First-principles data

| Formula | Method | Remark | Intrinsic activation energy of the surface step, from the adsorbed reactant [eV] |
|---|---|---|---|
| cleavage of one H atom from adsorbed CH2CH to form C2H2* and H* on the Sc/Si termination of ScSi(010) (axes chosen so that c < a < b) | optB88-vdW//rev-vdW-DF2 | the same calculation in rev-vdW-DF2 missed its lab check | 1.19 |